Calculated properties

We ran PBEsol + Boltzmann transport with a constant relaxation time on Y2B3C2 in Cmmm, orthorhombic (r2SCAN structure, axes a < c < b) (remark: the same calculation in r2SCAN missed its lab check on Hall coefficients for a constant mean free path; a component's sign depends on the scattering that is assumed) and found that its normal Hall coefficient at 295 K (low field along a, negative for n-type conduction) is 1.02 ×10⁻¹⁰ m³/C, its 295 K ordinary Hall coeff. (low field, B along b, − for electrons, + for holes) is -0.814 ×10⁻¹⁰ m³/C, its low-field ordinary RH (295 K, H ∥ c) is 4.00 ×10⁻¹⁰ m³/C and its ordinary RH at 295 K (low-field limit, directional average, negative if electron-like) is 1.40 ×10⁻¹⁰ m³/C.
When ZrCo3B2 in R-3m, rhombohedral (r2SCAN structure) is calculated with r2SCAN + Boltzmann transport with a constant relaxation time (remark: this method missed its lab check on Hall coefficients for a constant mean free path; so anisotropic that a polycrystal's value can lie far from the mean), the normal Hall coefficient at 295 K (low field along a, negative for n-type conduction) is 3.61 ×10⁻¹⁰ m³/C, the low-field ordinary RH (295 K, H ∥ c) is -2.99 ×10⁻¹⁰ m³/C and the ordinary RH at 295 K (low-field limit, directional average, negative if electron-like) is 1.41 ×10⁻¹⁰ m³/C.
We ran PBEsol + Boltzmann transport with a constant relaxation time on TaMo2B2 in P4/mbm (r2SCAN structure) (remark: the same calculation in r2SCAN missed its lab check on Hall coefficients for a constant mean free path) and found that its normal Hall coefficient at 295 K (low field along a, negative for n-type conduction) is -2.57 ×10⁻¹⁰ m³/C, its low-field ordinary RH (295 K, H ∥ c) is -3.60 ×10⁻¹⁰ m³/C and its ordinary RH at 295 K (low-field limit, directional average, negative if electron-like) is -2.91 ×10⁻¹⁰ m³/C.
We ran r2SCAN + Boltzmann transport with a constant relaxation time on Pd2In in Pnma, orthorhombic (r2SCAN structure, axes b < a < c) (remark: this method missed its lab check on Hall coefficients for a constant mean free path; the mean Hall coefficient's sign depends on the scattering that is assumed; so anisotropic that a polycrystal's value can lie far from the mean) and found that its normal Hall coefficient at 295 K (low field along a, negative for n-type conduction) is 0.698 ×10⁻¹⁰ m³/C, its 295 K ordinary Hall coeff. (low field, B along b, − for electrons, + for holes) is -1.66 ×10⁻¹⁰ m³/C, its low-field ordinary RH (295 K, H ∥ c) is 1.38 ×10⁻¹⁰ m³/C and its ordinary RH at 295 K (low-field limit, directional average, negative if electron-like) is 0.139 ×10⁻¹⁰ m³/C.
We ran r2SCAN + Boltzmann transport with a constant relaxation time on La2Cu2In in P4/mbm, tetragonal (r2SCAN structure) (remark: this method missed its lab check on Hall coefficients for a constant mean free path; the mean Hall coefficient's sign depends on the scattering that is assumed) and found that its normal Hall coefficient at 295 K (low field along a, negative for n-type conduction) is -1.45 ×10⁻¹⁰ m³/C, its low-field ordinary RH (295 K, H ∥ c) is -0.758 ×10⁻¹⁰ m³/C and its ordinary RH at 295 K (low-field limit, directional average, negative if electron-like) is -1.22 ×10⁻¹⁰ m³/C.
We ran r2SCAN + Boltzmann transport with a constant relaxation time on BaGaGe in P63/mmc (r2SCAN structure) (remark: this method missed its lab check on Hall coefficients for a constant mean free path; a component's sign depends on the scattering that is assumed) and found that its normal Hall coefficient at 295 K (low field along a, negative for n-type conduction) is 1.06 ×10⁻¹⁰ m³/C, its low-field ordinary RH (295 K, H ∥ c) is -14.4 ×10⁻¹⁰ m³/C and its ordinary RH at 295 K (low-field limit, directional average, negative if electron-like) is -4.09 ×10⁻¹⁰ m³/C.
When LuPdGa2 in Cmcm, orthorhombic (r2SCAN structure, axes a < c < b) is calculated with r2SCAN + Boltzmann transport with a constant relaxation time (remark: this method missed its lab check on Hall coefficients for a constant mean free path), the normal Hall coefficient at 295 K (low field along a, negative for n-type conduction) is 2.64 ×10⁻¹⁰ m³/C, the 295 K ordinary Hall coeff. (low field, B along b, − for electrons, + for holes) is 5.36 ×10⁻¹⁰ m³/C, the low-field ordinary RH (295 K, H ∥ c) is 4.07 ×10⁻¹⁰ m³/C and the ordinary RH at 295 K (low-field limit, directional average, negative if electron-like) is 4.02 ×10⁻¹⁰ m³/C.
We ran PBEsol + Boltzmann transport with a constant relaxation time on HfAs2 in Pnma (r2SCAN structure, axes b < a < c) (remark: the same calculation in r2SCAN missed its lab check on Hall coefficients for a constant mean free path; a component's sign depends on the scattering that is assumed; so anisotropic that a polycrystal's value can lie far from the mean) and found that its normal Hall coefficient at 295 K (low field along a, negative for n-type conduction) is 82.3 ×10⁻¹⁰ m³/C, its 295 K ordinary Hall coeff. (low field, B along b, − for electrons, + for holes) is -33.8 ×10⁻¹⁰ m³/C, its low-field ordinary RH (295 K, H ∥ c) is 19.2 ×10⁻¹⁰ m³/C and its ordinary RH at 295 K (low-field limit, directional average, negative if electron-like) is 22.6 ×10⁻¹⁰ m³/C.
When LiPdIn2 in Fm-3m, cubic (r2SCAN structure) is calculated with PBEsol + Boltzmann transport with a constant relaxation time (remark: the same calculation in r2SCAN missed its lab check on Hall coefficients for a constant mean free path), the low-field ordinary Hall constant at 295 K (positive if hole-like) is 1.34 ×10⁻¹⁰ m³/C.
We ran r2SCAN + SOC + Boltzmann transport with a constant relaxation time on Zr2NiAs2 in P6_3/mmc, hexagonal (r2SCAN structure) (remark: the same calculation in r2SCAN missed its lab check on Hall coefficients for a constant mean free path) and found that its normal Hall coefficient at 295 K (low field along a, negative for n-type conduction) is -41.0 ×10⁻¹⁰ m³/C, its low-field ordinary RH (295 K, H ∥ c) is -33.4 ×10⁻¹⁰ m³/C and its ordinary RH at 295 K (low-field limit, directional average, negative if electron-like) is -38.4 ×10⁻¹⁰ m³/C.
We ran r2SCAN + Boltzmann transport with a constant relaxation time on LiCaSn in P-6m2 (r2SCAN structure) (remark: this method missed its lab check on Hall coefficients for a constant mean free path) and found that its normal Hall coefficient at 295 K (low field along a, negative for n-type conduction) is 20.1 ×10⁻¹⁰ m³/C, its low-field ordinary RH (295 K, H ∥ c) is 15.8 ×10⁻¹⁰ m³/C and its ordinary RH at 295 K (low-field limit, directional average, negative if electron-like) is 18.7 ×10⁻¹⁰ m³/C.
We ran PBEsol + Boltzmann transport with a constant mean free path on YNi12B6 in R-3m (r2SCAN structure) (remark: the same calculation in r2SCAN missed its lab check) and found that its normal Hall coefficient at 295 K (low field along a, negative for n-type conduction) is -1.09 ×10⁻¹⁰ m³/C, its low-field ordinary RH (295 K, H ∥ c) is 1.26 ×10⁻¹⁰ m³/C and its ordinary RH at 295 K (low-field limit, directional average, negative if electron-like) is -0.308 ×10⁻¹⁰ m³/C.
We ran HSE06 + Boltzmann transport with a constant mean free path on TiPdGe in Pnma (r2SCAN structure, axes b < a < c) (remark: the same calculation in r2SCAN missed its lab check; its Fermi surface is small, so slight doping could change this greatly; this method found a gap on its coarse mesh, which may be false) and found that its normal Hall coefficient at 295 K (low field along a, negative for n-type conduction) is 59.2 ×10⁻¹⁰ m³/C, its 295 K ordinary Hall coeff. (low field, B along b, − for electrons, + for holes) is 128 ×10⁻¹⁰ m³/C, its low-field ordinary RH (295 K, H ∥ c) is 56.1 ×10⁻¹⁰ m³/C and its ordinary RH at 295 K (low-field limit, directional average, negative if electron-like) is 81.1 ×10⁻¹⁰ m³/C.
When Zr6PtSb2 in P-62m, hexagonal (r2SCAN structure) is calculated with LAK + Boltzmann transport with a constant mean free path (remark: the same calculation in r2SCAN missed its lab check; so anisotropic that a polycrystal's value can lie far from the mean), the normal Hall coefficient at 295 K (low field along a, negative for n-type conduction) is -0.526 ×10⁻¹⁰ m³/C, the low-field ordinary RH (295 K, H ∥ c) is 33.1 ×10⁻¹⁰ m³/C and the ordinary RH at 295 K (low-field limit, directional average, negative if electron-like) is 10.7 ×10⁻¹⁰ m³/C.
We ran PBEsol + Boltzmann transport with a constant mean free path on ZrOs2 in P6_3/mmc, hexagonal (r2SCAN structure) (remark: the same calculation in r2SCAN missed its lab check) and found that its normal Hall coefficient at 295 K (low field along a, negative for n-type conduction) is 0.222 ×10⁻¹⁰ m³/C, its low-field ordinary RH (295 K, H ∥ c) is -3.44 ×10⁻¹⁰ m³/C and its ordinary RH at 295 K (low-field limit, directional average, negative if electron-like) is -0.999 ×10⁻¹⁰ m³/C.
When MgCu4In in F-43m, cubic (r2SCAN structure) is calculated with PBEsol + Boltzmann transport with a constant mean free path (remark: the same calculation in r2SCAN missed its lab check; the mean Hall coefficient's sign depends on the scattering that is assumed), the low-field ordinary Hall constant at 295 K (positive if hole-like) is 0.593 ×10⁻¹⁰ m³/C.
When Chevrel-type CdMo6S8 (r2SCAN structure) is calculated with HSE06 + Boltzmann transport with a constant mean free path (remark: the same calculation in r2SCAN missed its lab check), the normal Hall coefficient at 295 K (low field along a, negative for n-type conduction) is 3.21 ×10⁻¹⁰ m³/C, the low-field ordinary RH (295 K, H ∥ c) is -6.21 ×10⁻¹⁰ m³/C and the ordinary RH at 295 K (low-field limit, directional average, negative if electron-like) is 0.070 ×10⁻¹⁰ m³/C.
When Mg3Pt in P63/mmc (r2SCAN structure) is calculated with r2SCAN + SOC + Boltzmann transport with a constant relaxation time (remark: the same calculation in r2SCAN missed its lab check on Hall coefficients for a constant mean free path; a component's sign depends on the scattering that is assumed), the normal Hall coefficient at 295 K (low field along a, negative for n-type conduction) is 1.14 ×10⁻¹⁰ m³/C, the low-field ordinary RH (295 K, H ∥ c) is 3.31 ×10⁻¹⁰ m³/C and the ordinary RH at 295 K (low-field limit, directional average, negative if electron-like) is 1.86 ×10⁻¹⁰ m³/C.
We ran r2SCAN + Boltzmann transport with electron-phonon scattering on LuAu2 in I4/mmm, tetragonal (remark: this method missed its lab check on Hall coefficients for a constant mean free path) and found that its normal Hall coefficient at 295 K (low field along a, negative for n-type conduction) is -1.87 ×10⁻¹⁰ m³/C, its low-field ordinary RH (295 K, H ∥ c) is 2.26 ×10⁻¹⁰ m³/C, its ordinary RH at 295 K (low-field limit, directional average, negative if electron-like) is -0.491 ×10⁻¹⁰ m³/C and its μ_Hall (295 K, e-ph scattering only, from direction-averaged quantities) is 6.1 cm² V⁻¹ s⁻¹.
We ran HSE06 + Boltzmann transport with a constant mean free path on ZrW2 in Fd-3m (r2SCAN structure) (remark: the same calculation in r2SCAN missed its lab check; the mean Hall coefficient's sign depends on the scattering that is assumed) and found that its low-field ordinary Hall constant at 295 K (positive if hole-like) is -3.49 ×10⁻¹⁰ m³/C.
We ran PBEsol + Boltzmann transport with a constant relaxation time on La2PI2 in P-3m1, trigonal (r2SCAN structure) (remark: the same calculation in r2SCAN missed its lab check on Hall coefficients for a constant mean free path; without dispersion, so weakly bound layers or chains may lie too far apart; so anisotropic that a polycrystal's value can lie far from the mean; numerically unsure, as it hardly conducts in one direction) and found that its normal Hall coefficient at 295 K (low field along a, negative for n-type conduction) is -3.67 ×10⁻¹⁰ m³/C, its low-field ordinary RH (295 K, H ∥ c) is -8.59 ×10⁻¹⁰ m³/C and its ordinary RH at 295 K (low-field limit, directional average, negative if electron-like) is -5.31 ×10⁻¹⁰ m³/C.
We ran r2SCAN + Boltzmann transport with a constant mean free path on NbNiB in Cmcm, orthorhombic (r2SCAN structure, axes c < a < b) (remark: this method missed its lab check; the mean Hall coefficient's sign depends on the scattering that is assumed; the bands' parts of the mean Hall coefficient nearly cancel, so unequal scattering could change even its sign; so anisotropic that a polycrystal's value can lie far from the mean) and found that its normal Hall coefficient at 295 K (low field along a, negative for n-type conduction) is -1.19 ×10⁻¹⁰ m³/C, its 295 K ordinary Hall coeff. (low field, B along b, − for electrons, + for holes) is 3.35 ×10⁻¹⁰ m³/C, its low-field ordinary RH (295 K, H ∥ c) is -2.00 ×10⁻¹⁰ m³/C and its ordinary RH at 295 K (low-field limit, directional average, negative if electron-like) is 0.052 ×10⁻¹⁰ m³/C.
When NbNiP in Pnma, orthorhombic (r2SCAN structure, axes b < a < c) is calculated with r2SCAN + Boltzmann transport with a constant relaxation time (remark: this method missed its lab check on Hall coefficients for a constant mean free path; the mean Hall coefficient's sign depends on the scattering that is assumed), the normal Hall coefficient at 295 K (low field along a, negative for n-type conduction) is 3.66 ×10⁻¹⁰ m³/C, the 295 K ordinary Hall coeff. (low field, B along b, − for electrons, + for holes) is 10.3 ×10⁻¹⁰ m³/C, the low-field ordinary RH (295 K, H ∥ c) is -32.4 ×10⁻¹⁰ m³/C and the ordinary RH at 295 K (low-field limit, directional average, negative if electron-like) is -6.14 ×10⁻¹⁰ m³/C.
We ran HSE06 + Boltzmann transport with a constant relaxation time on pašavaite (Pd3Pb2Te2) (r2SCAN structure, axes a < c < b) (remark: the same calculation in r2SCAN missed its lab check on Hall coefficients for a constant mean free path) and found that its normal Hall coefficient at 295 K (low field along a, negative for n-type conduction) is 0.131 ×10⁻¹⁰ m³/C, its 295 K ordinary Hall coeff. (low field, B along b, − for electrons, + for holes) is -3.56 ×10⁻¹⁰ m³/C, its low-field ordinary RH (295 K, H ∥ c) is -9.59 ×10⁻¹⁰ m³/C and its ordinary RH at 295 K (low-field limit, directional average, negative if electron-like) is -4.34 ×10⁻¹⁰ m³/C.